{"compound": "H-terminated Si(110) (one H per surface Si atom)", "system": "etch step (*Si)(*SiH)2SiH + F(g) → (*Si)(*SiH)2Si• + HF(g) (F• taking H), simulation box with 1.25 nm² in-plane area", "method": "r2SCAN+rVV10", "Δμ_⊥ per cell (outward positive, post-step minus pre-step surface, any gas product gone) [e Å]": -0.01}
{"compound": "H-terminated Ge(110) (one H per surface Ge atom)", "system": "etch step (*Ge)GeF3 → *GeF + GeF2(g) (GeF2 leaving; once the site has reacted with 2 HF), simulation box with 1.36 nm² in-plane area", "method": "r2SCAN+rVV10", "change in the slab's outward dipole per simulation cell on going from the unreacted surface to the saddle point [e Å]": -0.16, "charge q on the reacting F at the TS geometry by Hirshfeld partitioning [e]": -0.21}